Computed values

Compound & Symmetry & System & Theory & Remark & Result \\
\hline
(11-1) Pd5As surface & C2/m & a half-occupied layer of Pd termination above Pd & r2SCAN & - & vacuum work function 4.70 eV \\
Tb3CuSnS7 & P6_3 & Mg dopant on a Tb site, in the growth that favours it most & r2SCAN with HSE06 band edges & further charges may be stable & formation energy with the Fermi level at midgap 1.15 eV \\